Simulation summary

r2SCAN predicts that monoclinic Pd8SbTe2 (C2/m, no. 12) has an absorption cross section per unit volume of a small sphere in water from 400 to 700 nm of 19 μm²/μm³ and an absorption cross section per unit volume of a small sphere in water from 700 to 1350 nm of 5.4 μm²/μm³.